compound  space group  functional  result
Pd$_{14}$SnTe  P4/mmm, #123  DFT (r2SCAN)  heat of formation -0.18 eV/atom
ZrNb$_2$Sb  Cmcm, #63  DFT (r2SCAN)  interband ε$_2$ at 3 eV 16; interband ε$_2$ at 5 eV 11
Au$_4$Zn$_5$Al  C2/m, #12  DFT (r2SCAN)  Re(ε) at 633 nm -22; ε″(633 nm) 18
W3Al2GeSi3  C2  DFT (r2SCAN)  Re(ε) at 633 nm 20; ε″(633 nm) 15
SrZrRuO$_6$  P$\bar{3}$1c, #163  DFT (r2SCAN)  net magnetic moment μ 0.22 Bohr magnetons per atom
Mg$_2$In$_3$Bi$_2$  C2/m, #12  r²SCAN+rVV10  V$_{zz}$ at the Mg nucleus 0.93 ×10²¹ V/m²; EFG asymmetry (Mg) 0.16; abs(C$_Q$) for Mg 4.48 MHz; max. NQR freq. (Mg) 1.34 MHz; V$_{zz}$ at the Bi nucleus 27.7 ×10²¹ V/m²; EFG asymmetry (Bi) 0.58
ScCoZn2  Cmcm  DFT (r2SCAN)  net magnetic moment μ 0.00 Bohr magnetons per atom
Hf$_4$PdAu  P4/mmm, #123  DFT (r2SCAN)  interband ε$_2$ at 3 eV 17; interband ε$_2$ at 5 eV 11